- trinickel aluminide (Ni3Al) (space group Pm-3m, #221), Cu₃Au-type, simple shear on the (111) plane in the [1-10] direction, other stress components relaxed: PBEsol τ_true at shear strain γ = 1.4% 0.93 GPa, τ_true at shear strain γ = 3.5% 2.25 GPa, τ_true at shear strain γ = 7% 3.98 GPa, τ_true at shear strain γ = 10.5% 4.94 GPa, τ_true at shear strain γ = 14% 5.02 GPa, τ_true at shear strain γ = 16.2% 5.08 GPa